First-principles data

We ran HSE03 on the (010) surface plane of orthorhombic Ge5Si (space group Imm2, orthorhombic) (18.2 Å film, hydrogen-capped) and found that its valence band maximum below the vacuum level is 4.64 eV. When the (10-10) surface plane of wurtzite LiBr (space group P6_3mc, hexagonal) (14.3 Å film) is calculated with DFT-PBE, the valence band maximum below the vacuum level is 7.06 eV. When the (100) surface of Sc4InN5 (space group C2/m) (18.4 Å film) is calculated with HSE06+D3(BJ), the valence band maximum below the vacuum level is 3.63 eV. We ran DFT (LDA) on the (10-10) surface of h-MgO (space group P63/mmc) (9.1 Å film) and found that its valence band maximum below the vacuum level is 5.59 eV. When MgO (Fm-3m) is measured, the ionisation energy is 6.7 eV (MIES). We ran DFT-HSE06 on a (111)-cut slab of SrF2 (about 10 Å thick, with H for the outermost F) and found that its valence band maximum below the vacuum level is 6.40 eV. When the (11-20) surface plane of rhombohedral Al2PAs (space group R3m, rhombohedral) (6.0 Å film) is calculated with HSEsol, the valence band maximum below the vacuum level is 5.95 eV. When the (11-20) surface plane of rhombohedral ZnSiN2 (space group R-3m, rhombohedral) (5.6 Å film) is calculated with DFT-PBEsol, the valence band maximum below the vacuum level is 5.36 eV. When a neutral Te-site vacancy in a sheet of InGaSeTe (36-atom cell) is calculated with DFT-PBEsol (remark: doubtful), the valence band maximum below the vacuum level is 5.22 eV. We ran DFT (LDA) on the (11-20) surface plane of trigonal Si2CGe (space group P3m1, trigonal) (6.8 Å film) and found that its valence band maximum below the vacuum level is 4.65 eV. We ran PBE+D3(BJ) on the (110) surface plane of chalcopyrite-type LiPN2 (8.1 Å film) and found that its valence band maximum below the vacuum level is 6.05 eV. We ran HSE06@PBE on the (100) surface plane of monoclinic Li2HfO3 (space group C2/m, monoclinic) (4.7 Å film) and found that its valence band maximum below the vacuum level is 7.04 eV. When the (001) surface plane of high-temperature clinoenstatite (MgSiO3) (space group C2/c, monoclinic) (7.4 Å film) is calculated with PBEsol+D3(BJ), the valence band maximum below the vacuum level is 5.88 eV. When a freestanding sheet of rhombohedral GeSb2Te4 (space group R3m, rhombohedral) (1 layer) is calculated with r2SCAN+rVV10 (remark: doubtful), the valence band maximum below the vacuum level is 5.22 eV. We ran DFT-PBE on the (11-20) surface plane of trigonal CdZn3S2Se2 (space group P3m1, trigonal) (10.0 Å film) and found that its valence band maximum below the vacuum level is 5.74 eV. We ran r2SCAN+D3(BJ) on the (110) surface of cubic BAs (space group F-43m) (15.3 Å film) and found that its valence band maximum below the vacuum level is 5.29 eV. When the (100) surface plane of orthorhombic Ga2SeS (space group Pmn2_1, orthorhombic) (9.3 Å film) is calculated with LAK, the valence band maximum below the vacuum level is 5.47 eV.